{"compound": "Ca4SmB3O10", "space_group": "Cm", "system": "neutral O vacancy (site 6 of 6), 36-atom cell, from the pure elements", "method": "GGA-PBEsol", "formation energy [eV]": 6.1}
{"compound": "Sc5Ru4In", "space_group": "P4/mmm", "system": "(110) surface, 9.1 Å film", "method": "GGA-PBEsol", "density of states within about 0.2 eV of the Fermi level [states/eV per atom]": 0.796}
{"compound": "Ir2PtAl2Co", "space_group": "I4/mmm", "method": "PBEsol+DMFT", "largest lasting moment of a d shell in the paramagnet [μB]": 1.636, "largest instantaneous moment of a d shell [μB]": 1.902}
{"compound": "Mn4Co5Ni", "space_group": "P4/mmm", "system": "neutral nickel-site vacancy, 40 atoms per supercell, pure elements as reference", "method": "BEEF-vdW", "remark": "doubtful: it includes the strain energy of another functional's geometry", "formation energy [eV]": 1.4}
{"compound": "(100)-oriented SrAgAl2Si surface", "space_group": "Imm2", "system": "8.4 Å thick layer", "method": "PET-OMat-S (machine-learned potential)", "surface energy [J/m2]": 0.8}
{"compound": "Ba4ScBi3O12", "space_group": "Im-3m", "system": "neutral barium-site vacancy, 40 atoms per supercell, pure elements as reference", "method": "GGA-PBEsol", "remark": "doubtful: the cell's symmetry or starting geometry may have kept it from a lower structure", "formation energy [eV]": 6.2}
{"compound": "IrPTe", "space_group": "Pmn21", "method": "SevenNet-l3i5 (machine-learned potential)", "formation energy [eV/atom]": -0.5}
{"compound": "Sc5In2Al", "space_group": "I4/mmm", "method": "MACE-MPA-0 (machine-learned potential)", "remark": "doubtful: it relaxed to a cell whose proportions differ from the given one's by over 8%", "volume [Å³/atom]": 22}
{"compound": "Sc3Mn2PdGe3", "space_group": "Amm2", "method": "r²SCAN", "remark": "not the ground state; doubtful; without LO-TO splitting", "highest zone-center phonon [cm-1]": 252}
{"compound": "VCo8", "space_group": "I4/mmm", "system": "neutral H interstitial, 27-atom cell, V-rich", "method": "MACE-MPA-0 (machine-learned potential)", "formation energy [eV]": 0.0}
{"compound": "MgGa2Se2Te2", "space_group": "P1", "method": "TASK", "hole mass (harmonic mean over directions) [m_e]": 0.699}
{"compound": "Sn3Ge2Si", "space_group": "Cm", "method": "r²SCAN", "formation energy [eV/atom]": 0.1}
{"compound": "(010)-oriented TiWNi2Si2 surface", "space_group": "P21/m", "system": "9.0 Å thick layer", "method": "GAM", "density of states within about 0.2 eV of the Fermi level [states/eV per atom]": 0.741}
{"compound": "CsMg4P2As", "space_group": "P4/mmm", "system": "germanium substituting for arsenic, 1 out of 4", "method": "r²SCAN", "calculated widest gap near the Fermi level [eV]": 1.372, "calculated gap between filled and empty levels [eV]": 0.000}
{"compound": "D022 TiAl3", "space_group": "I4/mmm", "system": "magnesium substituting for titanium, 20% Mg-doped", "method": "PBEsol+DMFT", "largest lasting moment of a d shell in the paramagnet [μB]": 0.158, "largest instantaneous moment of a d shell [μB]": 1.667}
{"compound": "Rb2LiLuCl6", "space_group": "Fm-3m", "system": "neutral chlorine-site vacancy, supercell of 40 atoms", "method": "GGA-PBEsol", "mean outward shift of the defect site's first shell of neighbours [Å]": -0.011, "largest shift of a host atom [Å]": 0.076}